Simulation summary

Within GGA-PBE, K2(BH4)H (R3m, No. 160) is found to have a crystal density of 1.26 g/cm³, an energy above the convex hull of competing phases of 20 meV/atom and a cohesion energy of 2.75 eV atom⁻¹.